PET-MAD (a learned potential, grain ang: 20, relaxed ang: 12) run on Mo Σ5(310) grain boundary finished: grain boundary formation energy = 1.63 J/m2, excess volume Vex = 0.208 Å
r2SCAN (our DFT code) run on chemisorbed O on 1 ML of Re on Ir-covered Pd(111) strained by -2% finished: oxygen adsorption energy (θ = 1/4 ML) = -3.45 eV, E_ads(O) from 1/4 to 1/2 ML = -3.49 eV, differential adsorption energy of oxygen on going from 1/2 to 1 monolayer = -3.19 eV, vertical vibrational frequency of oxygen at a coverage of 1/4 monolayer = 538 cm-1
r2SCAN meta-GGA run on sample 3 of the contact of amorphous Pt0.50Si0.50 on silicon with Si replaced by As at plane 5, site 1 (4 Si neighbours) finished: volume increase due to the dopant = 2.75 Å^3, remaining energy difference once the dopant is removed = 0.0012 eV, magnitude of the volume change remaining once the dopant is removed = 0.28 Å^3
r2SCAN (VASP, relaxed) run on a-Ti0.50Si0.50/Si contact with Si-site Se in the film (wide sample #3, site #6, neighbors 7 × Ti, 2 × Si) finished: bulk-to-site segregation energy = -1.22 eV, change in electron Schottky barrier height = 0.0377 eV, volume increase due to the dopant = 7.05 Å^3
PET-MAD (a learned potential) run on O2 on Os(0001) at -4.5% strain, with oxygen at 1/2 ML finished: O2 dissociation barrier = 0.00 eV, energy change on dissociative chemisorption of O2 = -4.77 eV
r2SCAN (VASP, relaxed, force limit: 0.01, spin orbit: False) run on sample 11 of the contact of amorphous Ti0.50Si0.50 on silicon with Si replaced by Sn at plane 3, site 1 (4 Si neighbours) finished: bulk-to-site segregation energy = 0.0577 eV, change in electron Schottky barrier height = -0.0259 eV, volume increase due to the dopant = 7.12 Å^3
a tunnelling model on r2SCAN (our DFT code, on VASP's structure) run on P for Si in plane 5 (site 8, with 4 Si as neighbours) at a contact of amorphous Ti0.50Si0.50 on Si, wide sample 1 finished: log10 of the specific contact resistivity in Ω·cm² = -9.50
HSE06 (PySCF) run on the insertion of SiF2 into H3Si-PH2 finished: BE of the complex = 21.28 kJ mol⁻¹, barrier to insertion = 66.15 kJ mol⁻¹, reaction energy ΔE = -133.63 kJ mol⁻¹
r2SCAN meta-GGA run on a-Ti0.50Si0.50/Si contact with Si-site S in the film (wide sample #4, site #1, neighbors 2 × Ti, 4 × Si) finished: volume increase due to the dopant = 4.56 Å^3, remaining energy difference once the dopant is removed = -0.020 eV, magnitude of the volume change remaining once the dopant is removed = 2.0 Å^3
PET-MAD (a learned potential) run on oxygen adlayer on Hf(0001) finished: oxygen adsorption energy (θ = 1/4 ML) = -7.40 eV, E_ads(O) from 1/4 to 1/2 ML = -7.01 eV, differential adsorption energy of oxygen on going from 1/2 to 1 monolayer = -6.52 eV, vertical vibrational frequency of oxygen at a coverage of 1/4 monolayer = 468 cm-1
r2SCAN meta-GGA run on Σ19(116) GB of Cu with C_i (site 1) + C_i (site 3) + C_Cu (loose site) finished: segregation energy normalised per defect = -1.03 eV, grain boundary formation energy = -0.45 J/m2, excess volume Vex = 0.752 Å, RA = 0.6326 fΩ m²
r2SCAN (VASP, relaxed, k points: 6) run on Si-site Ga at the junction of amorphous Ti0.62(Si,Ge)0.38 with Si0.5Ge0.5 (sample no. 1, layer 4, site no. 1, local environment: 2 Ge, 2 Si) finished: bulk-to-site segregation energy = -0.115 eV, change in electron Schottky barrier height = 0.528 eV, volume increase due to the dopant = 2.01 Å^3
PET-MAD (a learned potential) run on Al migration along Ge–O–Si⁴⁺ (Ge replacing Si³⁺) at the Si(111)/SiO2 interface under +0.7% strain (model A, across bridge 40, Si–O–Si angle 159°) finished: energy after the jump minus energy before = 1.56 eV, activation energy for migration = 1.97 eV
r2SCAN meta-GGA run on Ga for Si in plane 2 (site 2, with 1 Ti and 4 Si as neighbours) at a contact of amorphous Ti0.50Si0.50 on Si, sample 7 finished: volume increase due to the dopant = -1.24 Å^3, remaining energy difference once the dopant is removed = 0.0011 eV, magnitude of the volume change remaining once the dopant is removed = 0.18 Å^3
ωB97M-V (PySCF, def2-TZVPD, basis: def2-QZVPPD) run on formation of H3C–CF(OH)–SiH3 from CF(OH) and H3C–SiH3 by insertion finished: barrier to insertion = 107.16 kJ mol⁻¹, reaction energy ΔE = -163.54 kJ mol⁻¹, singlet-triplet energy gap ΔEST of the attacker = 250.19 kJ mol⁻¹
PET-OMATPES (a learned potential) run on Σ5(310) cobalt grain boundary with co-segregated boron at interstitial position 1, hydrogen at interstitial position 3 and silicon at the tight substitutional position finished: segregation energy normalised per defect = -1.05 eV, grain boundary formation energy = -1.13 J/m2, excess volume Vex = 0.793 Å
PET-MAD (a learned potential) run on Σ5(310) grain boundary in Cu, second form, with S for its roomy atom finished: segregation energy normalised per defect = -0.906 eV, excess volume Vex = 1.05 Å
HSE06 (our DFT code, unrelaxed) run on amorphous Ti0.50(Si,Ge)0.50 contact to Si0.5Ge0.5 with Al substituted for Si at film site 11 (coordinated to 7 Ti and 3 Si, wide sample 3) finished: bulk-to-site segregation energy = -1.02 eV, change in electron Schottky barrier height = 0.0544 eV
PET-MAD (a learned potential) run on Σ3(112) molybdenum grain boundary containing sulfur in interstice 1 and oxygen in interstice 2 finished: segregation energy normalised per defect = -1.77 eV, excess volume Vex = 1.37 Å
PET-MAD (a learned potential) run on adsorbed oxygen on a single-layer Al skin on Pd(111) (slab strained by +5%) finished: oxygen adsorption energy (θ = 1/4 ML) = -5.28 eV, E_ads(O) from 1/4 to 1/2 ML = -5.90 eV, differential adsorption energy of oxygen on going from 1/2 to 1 monolayer = -6.66 eV, vertical vibrational frequency of oxygen at a coverage of 1/4 monolayer = 425 cm-1
HSE06 (VASP, on a learned potential's structure) run on gallium diffusion via Si⁰-Si³⁺-O in the rough Si(001)/SiO2 interface model (entry 2, d(Si-Si) = 2.27 Å, ∠Si-O-Si = 124°) with a net charge of +1 finished: form. energy (ref. atom in c-Si and same-charge host) = -1.16 eV, energy after the jump minus energy before = 3.68 eV
a tunnelling model on HSE06 + spin-orbit coupling run on In for Ge in plane 1 (site 3, with 4 Ge as neighbours) at a contact of amorphous Ti0.50Ge0.50 on Ge, sample 4 finished: log10 of the specific contact resistivity in Ω·cm² = -9.29
a tunnelling model on HSE06 + spin-orbit coupling run on sample 14 of the contact of amorphous Ti0.50Si0.50 on silicon with Si replaced by Sb at plane 4, site 1 (4 Si neighbours) finished: log10 of the specific contact resistivity in Ω·cm² = -9.45
r2SCAN meta-GGA run on B for Ge in the film (site 1, with 1 Ti and 4 Ge as neighbours) at a contact of amorphous Ti0.33(Si,Ge)0.67 on Si0.5Ge0.5, sample 2 finished: volume increase due to the dopant = -9.99 Å^3, remaining energy difference once the dopant is removed = -0.00038 eV, magnitude of the volume change remaining once the dopant is removed = 0.10 Å^3
LDA (CP2K, on a learned potential's structure, transmission mesh ang: 180) run on Σ5(210) grain boundary in Cu with a vacancy at the tight site finished: RA = 0.1373 fΩ m²
PET-MAD (a learned potential) run on (10-15) ruthenium grain boundary containing a substitutional sulfur impurity at its spacious site finished: segregation energy normalised per defect = -0.451 eV, grain boundary formation energy = 1.44 J/m2, excess volume Vex = 0.672 Å
r2SCAN (our DFT code, on a learned potential's structure) run on (10-12) grain boundary in Ru with interstitial C at site 3 and substitutional C at the tight site finished: RA = 0.5296 fΩ m²
r2SCAN (our DFT code, on a learned potential's structure) run on a (10-13) grain boundary in Ru with C in hole 1 and O for its tight atom finished: RA = 0.6127 fΩ m²
the mean of r2SCAN and BEEF-vdW run on atomic oxygen on a -4.8% strained Pd(111) surface finished: oxygen adsorption energy (θ = 1/4 ML) = -1.02 eV, Δφ(θ = 1/4 ML) = 0.57 eV, energy change ΔE for reversing the order of the top two layers beneath an oxygen adlayer = 0.00 eV per atom
LDA (Quantum ESPRESSO, on a learned potential's structure) run on a Σ3(111) grain boundary in Ir with Si for its roomy atom and Si for its tight atom, in a 2-fold cell finished: segregation energy normalised per defect = -0.778 eV, grain boundary formation energy = -1.81 J/m2
HSE06 hybrid DFT run on Si⁰→Si³⁺→O jump of antimony in Si(111)/SiO2 interface model B (entry 13: Si-Si distance 2.38 Å, Si-O-Si angle 130°) finished: formation energy (reference: atom in c-Si) = 1.32 eV, energy after the jump minus energy before = 3.71 eV, activation energy for migration = 4.80 eV
PET-MAD (a learned potential) run on N hopping along Ge(for Si⁰)-Si¹⁺-S(for O) at a Si(111)/SiO2 interface, model A (entry 19: Si-Si 2.30 Å, Si-O-Si 135°) at -4.0% strain finished: formation energy (reference: atom in c-Si) = 0.04 eV, activation energy for migration = 1.11 eV